Simulation summary

compound, space group, case, theory, lattice thermal conductivity (a) [W/(m K)], lattice thermal conductivity (b) [W/(m K)], lattice thermal conductivity (c) [W/(m K)]
Mg4CdS5, #119, evaluated at temperature T = 300 K, DFT (r2SCAN), 15, 15, 6.0